First-principles data

## ordered Hf0.5Zr0.5O2 in #50, Bi_Zr, 1 in 4
DFT-PBEsol results
computed maximum bandgap in the neighbourhood of the Fermi energy: 3.240 eV
computed occupied-unoccupied gap: 0.221 eV

## Hf3ZrO8 in P-42m, Y substituting for Zr, 1 in 4
r2SCAN+rVV10 results
computed maximum bandgap in the neighbourhood of the Fermi energy: 4.845 eV
computed occupied-unoccupied gap: 0.000 eV